DFT results

formula & case & functional & remark & electron–dopant scattering potential (rms matrix element × cell volume) for states 0.45 Å⁻¹ apart and 1.25 eV from the band edge [eV Å³] \\
\hline
InAs (space group F-43m) doped with 2.8×10²⁰ cm⁻³ Se occupying 1.56% of the As sublattice & periodic impurity array (q = 0), undoped r2SCAN+rVV10 latt. params., w/o SOC & DFT (r2SCAN) & not checked against measurements & 68 \\